According to r2SCAN ΔSCF on r2SCAN+rVV10 geometries, a surface Ru atom (bonded to H and 9 Ru, and to C and Si of the adsorbate; 0.1 Å above the adsorbate-free surface's top heavy atom) beside reacted SiMe3(OEt) (split into C4H11OSi (on Ru) and CH3 (on Ru)) on clean Ru(0001) (θ = 0.99 nm⁻²) (remark: its lab check passed, but had no case like this; other products may be lower) has a core-level Ru 3d5/2 binding energy (from the Fermi level, calibrated to one measured line) of 279.76 eV, a core-level Ru 3d5/2 binding-energy shift (relative to the substrate's own line) of -0.23 eV, an initial-state part of the Ru 3d5/2 shift (relative to the substrate's own line) of -0.18 eV and a final-state (screening) part of the Ru 3d5/2 shift (relative to the substrate's own line) of -0.05 eV.
At the RPBE ΔSCF on r2SCAN+rVV10 geometries level, a surface Ru atom (bonded to 6 Al and 4 Ru, and to Ti of the adsorbate; 0.1 Å below the adsorbate-free surface's top heavy atom) beside reacted TiCl4 (split into Cl3Ti (on Al and Ru) and Cl (on Al and Ru)) on clean RuAl(110) surface (θ = 1.00 nm⁻²) (remark: its lab check passed, but had no case like this; its calibration, in a metal, may not carry over; other products may be lower) shows a core-level Ru 3d5/2 binding energy (from the Fermi level, calibrated to one measured line) of 279.16 eV.